Calculated properties

Crystal & Case & Functional & Remark & Energy relative to 0.75 anatase TiO2 + 0.25 rutile GeO2 [meV per formula unit] \\
\hline
superlattice of alternating (001) layers of anatase TiO$_2$ and GeO$_2$ & period of 3 + 1 cation planes, relaxed to zero stress & HSE06 on r²SCAN+rVV10 geometries & not checked against measurements & 87.4 \\